{"formula": "[Mn(C₆H₅O₂)(H₂O)₄]+ in water", "case": "octahedral, sextet, ligand bound by 1 phenolic O and 1 phenolic OH, protonated at coordinated phenolic O; ligand, in any protonation state: catecholate", "xc": "ωB97M-V/SMD//B3LYP-D4 with no outer waters", "intrinsic atomic orbital (IAO) charge of the Mn atom [e]": 1.45, "IAO charge on the benzene-1,2-diolate ligand [e]": -0.77, "average H2O ligand charge (IAO) [e]": 0.08, "max q_IAO(H) [e]": 0.434, "atomic spin population of manganese": 4.79}